DFT results

r²SCAN gives SrAlGeH (P3m1) (temperature: 300, doping: 19) a complexity factor at room temperature under 10¹⁹ cm⁻³ hole doping of 1.6, a (S²σ)_max for hole doping (CRTA, τ = 10 fs, T = 300 K) of 7.9 μW/(cm K²), a maximum p-type power factor along the best axis at room temperature (τ = 10 fs) of 10.6 μW/(cm K²) and a p-type power factor anisotropy at room temperature (best-axis peak over worst-axis value at the same doping) of 3.9.